Simulation summary

r²SCAN gives the molybdenum tungsten oxide Mo3WO12 (space group Cm) (+2.4% (001) biaxial strain) (remark: doubtful: two programs disagree under PBEsol) a mean in-plane stress, positive in tension of 1.672 GPa.
GGA-PBEsol predicts that Ba3Lu4O9 (space group R32) (-2% biaxial strain in the (0001) plane) has a mean in-plane stress, positive in tension of -5.455 GPa.